DD-r²SCAN gives a vacancy on the Ga sublattice in InGaZnO$_4$ (indium gallium zinc oxide) in P2/m (no cation disorder, lowest-energy defect geometry at each charge) (remark: a doubtful state; the supercell may bias an open shell's anisotropy; not checked against measurements) a slope of the formation energy with tensile biaxial strain in the (001) plane (charge 0) of -163 meV/% and a slope of the formation energy with tensile strain under uniaxial stress along [100] (charge 0) of -59 meV/%. r2SCAN predicts that Mg substituting for Ga complexed with N substituting for O in β-gallia in C2/m (lowest formation energy configuration for each q) (remark: the supercell may bias an open shell's anisotropy; not checked against measurements) has a slope of the formation energy with tensile biaxial strain in the (001) plane (charge +3, Fermi level at the valence band top) of -75 meV/% and a slope of the formation energy with tensile strain under uniaxial stress along [100] (charge +3, Fermi level at the valence band top) of 53 meV/%. r2SCAN gives Pd on Mg's site in MgO in Fm-3m (in its lowest form at each charge) (remark: the supercell may bias an open shell's anisotropy; not checked against measurements) a slope of the formation energy with tensile biaxial strain in the (001) plane (charge -1, Fermi level at the valence band top, minimum over orientations) of -195 meV/%, a slope of the formation energy with tensile biaxial strain in the (001) plane (charge -1, Fermi level at the valence band top, maximum over orientations) of -61 meV/%, a slope of the formation energy with tensile strain under uniaxial stress along [110] (charge -1, Fermi level at the valence band top, minimum over orientations) of -93 meV/% and a slope of the formation energy with tensile strain under uniaxial stress along [110] (charge -1, Fermi level at the valence band top, maximum over orientations) of -29 meV/%. HSE06 predicts that N substituting for O complexed with a vacancy on the O sublattice in rutile germanium oxide in P4$_2$/mnm (lowest formation energy configuration for each q) (remark: the supercell may bias an open shell's anisotropy; not checked against measurements) has a slope of the formation energy with tensile biaxial strain in the (001) plane (charge +2, Fermi level at the valence band top) of -65 meV/% and a slope of the formation energy with tensile strain under uniaxial stress along [100] (charge +2, Fermi level at the valence band top) of -18 meV/%. HSE06 gives S substituting for O in α-quartz silicon dioxide in P3$_2$21 (lowest formation energy configuration for each q) (remark: the supercell may bias an open shell's anisotropy; not checked against measurements) a slope of the formation energy with tensile biaxial strain in the (001) plane (charge +1, Fermi level at the valence band top) of -39 meV/%, a slope of the formation energy with tensile strain under uniaxial stress along [100] (charge +1, Fermi level at the valence band top, minimum over orientations) of -43 meV/% and a slope of the formation energy with tensile strain under uniaxial stress along [100] (charge +1, Fermi level at the valence band top, maximum over orientations) of -2 meV/%. r2SCAN gives C substituting for O complexed with Si substituting for Hf in monoclinic hafnium dioxide (lowest formation energy configuration for each q) (remark: the supercell may bias an open shell's anisotropy; not checked against measurements) a slope of the formation energy with tensile biaxial strain in the (001) plane (charge +3, Fermi level at the valence band top) of -65 meV/% and a slope of the formation energy with tensile strain under uniaxial stress along [100] (charge +3, Fermi level at the valence band top) of -14 meV/%. r2SCAN predicts that Ti substituting for Hf in hafnon (hafnium orthosilicate) (lowest formation energy configuration for each q) (remark: the supercell may bias an open shell's anisotropy; not checked against measurements) has a slope of the formation energy with tensile biaxial strain in the (001) plane (charge -1, Fermi level at the valence band top) of 10 meV/% and a slope of the formation energy with tensile strain under uniaxial stress along [100] (charge -1, Fermi level at the valence band top) of 5 meV/%. HSE06 gives a vacancy on the O sublattice complexed with a vacancy on the Sn sublattice in cassiterite (stannic oxide) (lowest formation energy configuration for each q) (remark: the supercell may bias an open shell's anisotropy; not checked against measurements) a slope of the formation energy with tensile biaxial strain in the (001) plane (charge -1, Fermi level at the valence band top) of -179 meV/%, a slope of the formation energy with tensile strain under uniaxial stress along [100] (charge -1, Fermi level at the valence band top, minimum over orientations) of -48 meV/% and a slope of the formation energy with tensile strain under uniaxial stress along [100] (charge -1, Fermi level at the valence band top, maximum over orientations) of -26 meV/%. DD-r²SCAN gives a vacancy on the Si sublattice in beta-trisilicon tetranitride in P6$_3$/m (lowest formation energy configuration for each q) (remark: the supercell may bias an open shell's anisotropy; not checked against measurements) a slope of the formation energy with tensile biaxial strain in the (001) plane (charge -1, Fermi level at the valence band top) of 84 meV/%, a slope of the formation energy with tensile strain under uniaxial stress along [100] (charge -1, Fermi level at the valence band top, minimum over orientations) of -57 meV/% and a slope of the formation energy with tensile strain under uniaxial stress along [100] (charge -1, Fermi level at the valence band top, maximum over orientations) of 110 meV/%. r2SCAN predicts that Pd on Al's site in alpha-Al2O3 in R-3c (in its lowest form at each charge) (remark: the supercell may bias an open shell's anisotropy; not checked against measurements) has a slope of the formation energy with tensile biaxial strain in the (001) plane (charge 0) of -199 meV/%, a slope of the formation energy with tensile strain under uniaxial stress along [100] (charge 0, minimum over orientations) of -99 meV/% and a slope of the formation energy with tensile strain under uniaxial stress along [100] (charge 0, maximum over orientations) of -44 meV/%. r2SCAN predicts that F substituting for O in bixbyite scandium(III) oxide (lowest formation energy configuration for each q) (remark: the supercell may bias an open shell's anisotropy; not checked against measurements) has a slope of the formation energy with tensile biaxial strain in the (001) plane (charge 0, minimum over orientations) of -54 meV/%, a slope of the formation energy with tensile biaxial strain in the (001) plane (charge 0, maximum over orientations) of -39 meV/%, a slope of the formation energy with tensile strain under uniaxial stress along [110] (charge 0, minimum over orientations) of -26 meV/% and a slope of the formation energy with tensile strain under uniaxial stress along [110] (charge 0, maximum over orientations) of -7 meV/%. r2SCAN gives F substituting for O complexed with N substituting for O in cubic yttrium(III) oxide (lowest formation energy configuration for each q) (remark: the supercell may bias an open shell's anisotropy; not checked against measurements) a slope of the formation energy with tensile biaxial strain in the (001) plane (charge +1, Fermi level at the valence band top, minimum over orientations) of -55 meV/%, a slope of the formation energy with tensile biaxial strain in the (001) plane (charge +1, Fermi level at the valence band top, maximum over orientations) of -14 meV/%, a slope of the formation energy with tensile strain under uniaxial stress along [110] (charge +1, Fermi level at the valence band top, minimum over orientations) of -37 meV/% and a slope of the formation energy with tensile strain under uniaxial stress along [110] (charge +1, Fermi level at the valence band top, maximum over orientations) of 2 meV/%.